Simulation summary

AgCu8 (R-3, no. 148), (0001) slab, 12.5 Å film
functional: MS-B86bl
remark: doubtful
density of states within about 0.2 eV of the Fermi level: 0.345 states/eV per atom

LaPdAs (P6_3/mmc, no. 194)
functional: MGGAC
density of states within about 0.2 eV of the Fermi level: 0.434 states/eV per atom

LaPdCuGa (R3m), (11-20) surface, 4.3 Å film
functional: HSE12s
density of states within about 0.2 eV of the Fermi level: 0.719 states/eV per atom

Zr3Fe2Rh, (110)-oriented film, about 9 Å thick ({110} on the underlying cubic axes), with Co for the outermost Fe
functional: r2SCAN
density of states within about 0.2 eV of the Fermi level: 0.548 states/eV per atom
spin polarisation near the Fermi level: 0.88 %
largest spin moment on one atom: 1.560 μB

Y5Bi4Se (I4/m, no. 87), (1 1 0) slab, 6.9 Å film
functional: r2SCAN
density of states within about 0.2 eV of the Fermi level: 0.425 states/eV per atom

LaAlSi2 (P-3m1, no. 164)
functional: r2SCAN+SOC
density of states within about 0.2 eV of the Fermi level: 0.290 states/eV per atom

CoCu2Al4 (R-3m, no. 166), (11-20) slab, 5.5 Å film
functional: r2SCAN+rVV10
density of states within about 0.2 eV of the Fermi level: 0.350 states/eV per atom
largest spin moment on one atom: 1.721 μB

CrRh (P4/mmm, no. 123)
functional: r2SCAN+rVV10
density of states within about 0.2 eV of the Fermi level: 0.786 states/eV per atom
mean Fermi velocity: 4.623 10⁵ m/s

ordered Ba0.5Ca0.5Au (P4/mmm, no. 123), (1 1 0) slab, 8.0 Å film
functional: r2SCAN
density of states within about 0.2 eV of the Fermi level: 0.693 states/eV per atom

MgAg3, (0001)-oriented film, about 7 Å thick
functional: HISS
density of states within about 0.2 eV of the Fermi level: 0.359 states/eV per atom

ordered PdIn0.5Al0.5 (P4/mmm, no. 123)
functional: HSE06
density of states within about 0.2 eV of the Fermi level: 0.255 states/eV per atom

LaCoGe2 (Cmcm), (001) surface, 8.4 Å film
functional: HSE06
density of states within about 0.2 eV of the Fermi level: 0.519 states/eV per atom

AuSn2Sb (R-3m, no. 166)
functional: LDA (VWN)
density of states within about 0.2 eV of the Fermi level: 0.444 states/eV per atom
mean Fermi velocity: 9.511 10⁵ m/s

TaNiP (Pnma, no. 62), (0 1 0) slab, 3.6 Å film
functional: HISS+SOC
density of states within about 0.2 eV of the Fermi level: 0.185 states/eV per atom

CaCu2Al (P6_3/mmc, no. 194), (10-10) slab, 10.9 Å film
functional: PBEsol
remark: doubtful
density of states within about 0.2 eV of the Fermi level: 0.452 states/eV per atom

Ta6W5Al (Immm, no. 71), (0 0 1) slab, 20.5 Å film
functional: r2SCAN
density of states within about 0.2 eV of the Fermi level: 0.667 states/eV per atom

Co2PtNi2, (001)-oriented film, about 8 Å thick ({110} on the underlying tetragonal axes), with Pd for the outermost Co
functional: LDA
density of states within about 0.2 eV of the Fermi level: 1.249 states/eV per atom
spin polarisation near the Fermi level: -46.74 %
largest spin moment on one atom: 1.740 μB

rhombohedral Ni3Se2 (R32, no. 155), (10-10) slab, 5.1 Å film
functional: HSEsol
density of states within about 0.2 eV of the Fermi level: 0.242 states/eV per atom

VSiSb (P4/nmm, no. 129), (1 0 0) slab, 5.3 Å film
functional: r2SCAN
remark: doubtful
density of states within about 0.2 eV of the Fermi level: 0.352 states/eV per atom

CaFeIrP2 (I-4m2), (100) surface, 5.8 Å film
functional: HSE06
density of states within about 0.2 eV of the Fermi level: 0.310 states/eV per atom

AgCu2Sn4 (R-3m, no. 166), (10-11) slab, 11.2 Å film
functional: HSE06
remark: doubtful
density of states within about 0.2 eV of the Fermi level: 0.339 states/eV per atom

UOS (P4/nmm, no. 129), (1 0 0) slab, 9.4 Å film
functional: PBEsol
remark: doubtful
density of states within about 0.2 eV of the Fermi level: 1.994 states/eV per atom
spin polarisation near the Fermi level: 94.11 %

PtGaAl4 (I4_1/amd, no. 141), (1 1 0) slab, 4.2 Å film
functional: r2SCAN+SOC
density of states within about 0.2 eV of the Fermi level: 0.362 states/eV per atom

ScCuGe (P-62m, no. 189), (10-10) slab, 11.1 Å film
functional: HSE06
density of states within about 0.2 eV of the Fermi level: 0.150 states/eV per atom

NbGe (P213)
functional: HSE06
density of states within about 0.2 eV of the Fermi level: 0.315 states/eV per atom

Zr3Sn (Pm-3m, no. 221), (1 1 1) slab, 15.3 Å film
functional: r2SCAN+SOC
density of states within about 0.2 eV of the Fermi level: 1.067 states/eV per atom

CoCu8 (I4/mmm), (100) surface, 11.3 Å film
functional: r2SCAN
density of states within about 0.2 eV of the Fermi level: 0.302 states/eV per atom
spin polarisation near the Fermi level: -11.45 %
largest spin moment on one atom: 1.891 μB

AgCd (Pm-3m, no. 221)
functional: LDA
density of states within about 0.2 eV of the Fermi level: 0.246 states/eV per atom
mean Fermi velocity: 15.43 10⁵ m/s

Hf2ZnIn, (110)-oriented film, about 8 Å thick, with Al for the outermost In
functional: LDA
density of states within about 0.2 eV of the Fermi level: 0.888 states/eV per atom

VMo4Ir5 (P4/mmm, no. 123), (1 1 0) slab, 7.7 Å film
functional: r2SCAN
density of states within about 0.2 eV of the Fermi level: 0.986 states/eV per atom

Sc4BBi2 (I4/mmm), (001) surface, 22.4 Å film
functional: HISS+SOC
density of states within about 0.2 eV of the Fermi level: 0.635 states/eV per atom

Sc2Ni2Zn (Immm), (010) surface, 5.1 Å film
functional: PBEsol
density of states within about 0.2 eV of the Fermi level: 1.031 states/eV per atom